DFT results

With LAK on r2SCAN geometries, we obtain for an O atom (bonded to 1 Ga and 3 Zn at 1.90 to 2.14 Å) in a-In–Ga–Zn–O with cation ratio In:Ga:Zn = 4:2:3 (quenched structure 1, no defects) (remark: such values missed their lab check; a learned potential made the glass) a nuclear quadrupole coupling constant C_Q of ¹⁷O of 3.44 MHz.
Calculations on an O atom (bonded to 1 Ga and 2 Zn; to 1 Ga and 3 Zn without the defect; 2.97 Å from the defect) at interstitial H (charge +1; as a hydroxyl; nearest metals Zn at 2.5 Å, Zn at 2.7 Å, In at 2.7 Å, Zn at 2.7 Å and Ga at 2.8 Å) in a-In–Ga–Zn–O with cation ratio In:Ga:Zn = 1:3:6 with LAK on r2SCAN geometries (remark: such values missed their lab check; a learned potential made the glass; includes a lasting rearrangement of the glass) yield a nuclear quadrupole coupling constant C_Q of ¹⁷O of 3.55 MHz.
With LAK on r2SCAN geometries, we obtain for an O atom (bonded to 2 In and 1 Ga; 3.30 Å from the defect) at an O vacancy (charge 0; the missing O was bonded to 1 In, 1 Ga and 2 Zn; nearest metals In at 1.5 Å, Ga at 1.8 Å, Zn at 2.2 Å, Zn at 2.7 Å and Ga at 3.5 Å) in amorphous InGaZnO4 (cooled at 3 K/ps) (remark: such values missed their lab check; a learned potential made the glass; includes a lasting rearrangement of the glass) a nuclear quadrupole coupling constant C_Q of ¹⁷O of 3.53 MHz.
Calculations on an O atom (bonded to 3 Ga; 3.14 Å from the defect) at an O vacancy (charge +2; the missing O was bonded to 1 In and 3 Ga; nearest metals In at 2.0 Å, Ga at 2.2 Å, Ga at 2.4 Å, Ga at 2.8 Å and Ga at 3.3 Å) in amorphous InGaO_x (In/Ga = 1/5) with LAK on r2SCAN geometries (remark: such values missed their lab check; a learned potential made the glass; includes a lasting rearrangement of the glass) yield a nuclear quadrupole coupling constant C_Q of ¹⁷O of 6.53 MHz.
With HSE06 on r2SCAN geometries, we obtain for an O atom (bonded to 1 Ga and 2 Zn; 3.57 Å from the defect) at an O vacancy holding two H (charge +2; as one H on metal and a hydroxyl; the missing O was bonded to 1 In and 3 Zn; nearest metals Zn at 2.0 Å, Zn at 2.0 Å, In at 2.1 Å, Zn at 2.4 Å and Zn at 3.6 Å) in amorphous In-Ga-Zn oxide (In:Ga:Zn = 1:1:2) (remark: such values missed their lab check; a learned potential made the glass) a nuclear quadrupole coupling constant C_Q of ¹⁷O of 4.88 MHz.
Calculations on an O atom (bonded to 3 In and 1 Ga; 2.98 Å from the defect) at an O vacancy holding one H (charge -1; as H on metal; the missing O was bonded to 2 In and 1 Ga; nearest metals Ga at 1.9 Å, In at 2.2 Å, In at 2.5 Å, In at 3.5 Å and In at 3.7 Å) in a-In–Ga–Zn–O with cation ratio In:Ga:Zn = 3:1:1 with r2SCAN (remark: such values missed their lab check; a learned potential made the glass; it may ionize in a larger cell; metals trap two of the electrons, and in HSE06 such forms are almost never as stable as charge +1) yield a nuclear quadrupole coupling constant C_Q of ¹⁷O of -2.96 MHz and a quadrupolar asymmetry of 0.58.
With LAK on r2SCAN geometries, we obtain for an O atom (bonded to 1 In, 1 Ga and 2 Zn at 1.80 to 2.22 Å) in amorphous In-Ga-Zn oxide (In:Ga:Zn = 5:1:3) (defect-free, quenched sample 2) (remark: such values missed their lab check; a learned potential made the glass) a nuclear quadrupole coupling constant C_Q of ¹⁷O of -2.38 MHz.
Calculations on an O atom (bonded to 2 Ga and 1 Zn; 2.71 Å from the defect) at interstitial H (charge +1; as a hydroxyl; nearest metals Zn at 2.3 Å, Zn at 2.4 Å, Zn at 2.5 Å, Zn at 2.8 Å and Zn at 3.2 Å) in amorphous Ga-Zn oxide (Ga:Zn = 1:1) with HSE06 on r2SCAN geometries (remark: such values missed their lab check; a learned potential made the glass) yield a nuclear quadrupole coupling constant C_Q of ¹⁷O of 5.53 MHz.
With LAK on r2SCAN geometries, we obtain for an O atom (bonded to 1 In, 2 Ga and 1 Zn at 2.00 to 2.25 Å) in amorphous In-Ga-Zn oxide (In:Ga:Zn = 1:4:1) (defect-free, quenched sample 2) (remark: such values missed their lab check; a learned potential made the glass) a nuclear quadrupole coupling constant C_Q of ¹⁷O of -3.98 MHz.
Calculations on an O atom (bonded to 4 In; 3.02 Å from the defect) (the higher in coupling of 2 such) at an O vacancy (charge +2; the missing O was bonded to 4 In; nearest metals In at 2.1 Å, In at 2.3 Å, In at 2.7 Å, In at 2.9 Å and In at 3.2 Å) in amorphous In-Ga-Zn oxide (In:Ga:Zn = 10:1:1) with LAK on r2SCAN geometries (remark: such values missed their lab check; a learned potential made the glass) yield a nuclear quadrupole coupling constant C_Q of ¹⁷O of 3.09 MHz.
Calculations on an O atom (bonded to 1 In and 2 Ga at 1.82 to 2.15 Å) (the lower in coupling of 2 such) in amorphous In-Ga oxide (In:Ga = 3:1) (defect-free, quenched sample 4) with r2SCAN with semicore states (remark: such values missed their lab check; a learned potential made the glass) yield a nuclear quadrupole coupling constant C_Q of ¹⁷O of -5.41 MHz.
Calculations on an O atom (bonded to 4 In; 2.88 Å from the defect) at an O vacancy holding one H (charge +1; as H on metal; the missing O was bonded to 2 In, 1 Ga and 1 Zn; nearest metals Ga at 1.8 Å, In at 2.1 Å, Zn at 2.5 Å, In at 2.5 Å and In at 3.6 Å) in a-In–Ga–Zn–O with cation ratio In:Ga:Zn = 2:3:1 with r2SCAN (remark: such values missed their lab check; a learned potential made the glass) yield a nuclear quadrupole coupling constant C_Q of ¹⁷O of -2.32 MHz and a quadrupolar asymmetry of 0.73.
Calculations on an O atom (bonded to 3 Ga; 3.57 Å from the defect) at an O vacancy (charge +2; the missing O was bonded to 3 Ga; nearest metals Ga at 2.3 Å, Ga at 2.4 Å, Ga at 2.7 Å, Ga at 3.0 Å and Ga at 3.3 Å) in am-Ga2O3 with LAK on r2SCAN geometries (remark: such values missed their lab check; a learned potential made the glass) yield a nuclear quadrupole coupling constant C_Q of ¹⁷O of 5.78 MHz.
With r2SCAN, we obtain for an O atom (bonded to 3 Ga at 1.86 to 1.95 Å) in amorphous InGaO_x (In/Ga = 1/2) (quenched structure 1, no defects) (remark: such values missed their lab check; a learned potential made the glass) a nuclear quadrupole coupling constant C_Q of ¹⁷O of 4.34 MHz and a quadrupolar asymmetry of 0.74.
With LAK on r2SCAN geometries, we obtain for an O atom (bonded to 2 In and 1 Ga; 3.67 Å from the defect) at interstitial H (charge -1; as a hydroxyl; nearest metals Zn at 2.1 Å, Zn at 2.3 Å, Ga at 2.3 Å, In at 2.7 Å and In at 3.0 Å) in a-In–Ga–Zn–O with cation ratio In:Ga:Zn = 2:1:1 (remark: such values missed their lab check; a learned potential made the glass; it may ionize in a larger cell; metals trap two of the electrons, and in HSE06 such forms are almost never as stable as charge +1) a nuclear quadrupole coupling constant C_Q of ¹⁷O of -3.30 MHz.
With r2SCAN, we obtain for an O atom (bonded to 1 Ga and 2 Zn; 2.78 Å from the defect) at an O vacancy holding one H (charge +1; as H on metal; the missing O was bonded to 3 Ga; nearest metals Ga at 1.7 Å, Ga at 2.0 Å, Ga at 2.2 Å, Ga at 3.5 Å and Ga at 3.5 Å) in a-In–Ga–Zn–O with cation ratio In:Ga:Zn = 1:3:2 (remark: such values missed their lab check; a learned potential made the glass) a nuclear quadrupole coupling constant C_Q of ¹⁷O of 5.82 MHz and a quadrupolar asymmetry of 0.62.
With LAK on r2SCAN geometries, we obtain for an O atom (bonded to 3 In and 1 Ga; to 2 In and 1 Ga without the defect; 3.80 Å from the defect) at interstitial H (charge -1; as H on metal; nearest metals In at 1.8 Å, In at 2.1 Å, Ga at 3.3 Å, Zn at 3.4 Å and In at 3.6 Å) in a-In–Ga–Zn–O with cation ratio In:Ga:Zn = 2:2:1 (remark: such values missed their lab check; a learned potential made the glass; usually not the lowest form at this charge) a nuclear quadrupole coupling constant C_Q of ¹⁷O of 3.16 MHz.
Calculations on an O atom (bonded to 1 Ga and 3 Zn at 1.83 to 2.19 Å) in a-In–Ga–Zn–O with cation ratio In:Ga:Zn = 4:1:1 (quenched structure 1, no defects) with r2SCAN (remark: such values missed their lab check; a learned potential made the glass) yield a nuclear quadrupole coupling constant C_Q of ¹⁷O of -1.36 MHz and a quadrupolar asymmetry of 0.43.
With r2SCAN, we obtain for an O atom (bonded to 2 In and 1 Ga; 3.37 Å from the defect) at an O vacancy (charge 0; the missing O was bonded to 3 In; nearest metals In at 1.8 Å, In at 1.9 Å, In at 2.5 Å, In at 3.2 Å and Zn at 3.5 Å) in amorphous In-Ga-Zn oxide (In:Ga:Zn = 2:1:2) (remark: such values missed their lab check; a learned potential made the glass) a nuclear quadrupole coupling constant C_Q of ¹⁷O of 3.66 MHz and a quadrupolar asymmetry of 0.87.
With r2SCAN with semicore states, we obtain for an O atom (bonded to 1 In and 3 Zn at 1.95 to 2.13 Å) in a-In–Ga–Zn–O with cation ratio In:Ga:Zn = 1:1:4 (quenched structure 1, no defects) (remark: such values missed their lab check; a learned potential made the glass) a nuclear quadrupole coupling constant C_Q of ¹⁷O of -3.15 MHz.
With HSE06 on r2SCAN geometries, we obtain for an O atom (neighbours Zn at 2.03 Å (which has 4 O), Zn at 2.07 Å (4 O), In at 2.10 Å (5 O), In at 2.18 Å (6 O); 2.52 Å from the defect) at an O vacancy holding one H (charge -1; as H on metal; the missing O was bonded to 2 In and 1 Zn; nearest metals In at 1.9 Å, Zn at 2.1 Å, In at 2.2 Å, In at 3.2 Å and Zn at 3.6 Å) in amorphous InZnO_x (In/Zn = 1/1) (remark: such values missed their lab check; a learned potential made the glass; the structure isn't a minimum in HSE06; it may ionize in a larger cell; metals trap two of the electrons, and in HSE06 such forms are almost never as stable as charge +1) a nuclear quadrupole coupling constant C_Q of ¹⁷O of 3.49 MHz and a quadrupolar asymmetry of 0.15.
With HSE06 on r2SCAN geometries, we obtain for an O atom (bonded to 3 In and 1 Ga; 3.12 Å from the defect) at an O vacancy holding one H (charge +1; as H on metal; the missing O was bonded to 2 In and 1 Ga; nearest metals Ga at 1.9 Å, In at 2.0 Å, In at 2.1 Å, Ga at 3.4 Å and In at 3.6 Å) in amorphous In-Ga oxide (In:Ga = 2:1) (remark: such values missed their lab check; a learned potential made the glass) a nuclear quadrupole coupling constant C_Q of ¹⁷O of -1.25 MHz.
With HSE06 on r2SCAN geometries, we obtain for an O atom (bonded to 3 Ga; 3.20 Å from the defect) at an O vacancy (charge 0; the missing O was bonded to 2 Ga and 2 Zn; nearest metals Zn at 1.6 Å, Ga at 1.6 Å, Zn at 2.2 Å, Ga at 2.3 Å and Ga at 3.2 Å) in amorphous GaZnO_x (Ga/Zn = 5/1) (remark: such values missed their lab check; a learned potential made the glass; the sign means little, as η is near 1) a nuclear quadrupole coupling constant C_Q of ¹⁷O of 5.43 MHz.
Calculations on an O atom (bonded to 1 In and 2 Ga; to 3 Ga without the defect; 1.90 Å from the defect) at an O vacancy (charge +2; the missing O was bonded to 2 In and 1 Ga; nearest metals In at 2.1 Å, In at 2.4 Å, Ga at 2.6 Å, Ga at 3.6 Å and In at 3.7 Å) in amorphous InGaO_x (In/Ga = 1/1) with LAK on r2SCAN geometries (remark: such values missed their lab check; a learned potential made the glass; includes a lasting rearrangement of the glass) yield a nuclear quadrupole coupling constant C_Q of ¹⁷O of 5.58 MHz.
With r2SCAN, we obtain for an O atom (bonded to 1 In, 1 Ga and 1 Zn; 2.83 Å from the defect) at an O vacancy holding one H (charge +1; as H on metal; the missing O was bonded to 1 In, 1 Ga and 2 Zn; nearest metals Ga at 1.8 Å, Zn at 2.0 Å, In at 2.1 Å, Zn at 2.7 Å and Zn at 3.0 Å) in amorphous In-Ga-Zn oxide (In:Ga:Zn = 5:1:6) (remark: such values missed their lab check; a learned potential made the glass) a nuclear quadrupole coupling constant C_Q of ¹⁷O of 4.88 MHz and a quadrupolar asymmetry of 0.05.
Calculations on an O atom (bonded to 1 Ga and 2 Zn; 3.00 Å from the defect) at interstitial H (charge +1; as a hydroxyl; nearest metals Ga at 2.2 Å, Ga at 2.3 Å, Ga at 2.6 Å, Ga at 2.8 Å and Ga at 3.4 Å) in amorphous GaZnO_x (Ga/Zn = 2/1) with r2SCAN (remark: such values missed their lab check; a learned potential made the glass) yield a nuclear quadrupole coupling constant C_Q of ¹⁷O of 5.23 MHz and a quadrupolar asymmetry of 0.51.
With HSE06 on r2SCAN geometries, we obtain for an O atom (bonded to 2 Ga and 2 Zn; 2.95 Å from the defect) at an O vacancy holding one H (charge -1; as H on metal; the missing O was bonded to 2 Ga and 2 Zn; nearest metals Ga at 1.8 Å, Zn at 2.6 Å, Zn at 2.8 Å, Zn at 3.3 Å and Zn at 3.4 Å) in amorphous GaZnO_x (Ga/Zn = 1/2) (remark: such values missed their lab check; a learned potential made the glass; metals trap two of the electrons, and in HSE06 such forms are almost never as stable as charge +1; includes a lasting rearrangement of the glass) a nuclear quadrupole coupling constant C_Q of ¹⁷O of -3.05 MHz.
With r2SCAN, we obtain for an O atom (neighbours Zn at 1.89 Å (which has 4 O), Zn at 2.07 Å (5 O), In at 2.10 Å (6 O), In at 2.42 Å (6 O); 2.61 Å from the defect) at interstitial H (charge -1; as H on metal; nearest metals Zn at 1.6 Å, Zn at 1.9 Å, In at 2.9 Å, Zn at 3.0 Å and Zn at 3.0 Å) in amorphous InZnO_x (In/Zn = 1/3) (remark: such values missed their lab check; a learned potential made the glass; usually not the lowest form at this charge) a nuclear quadrupole coupling constant C_Q of ¹⁷O of 2.42 MHz and a quadrupolar asymmetry of 0.41.